- KCd3Cl7·4H2O (P21/m): r2SCAN+rVV10 H 1s orbital occupancy per atom 0.4, occupied H 1s band centre relative to the VBM -6.82 eV, Cl 3p orbital occupancy per atom 5.7, occupied Cl 3p band centre relative to the VBM -1.33 eV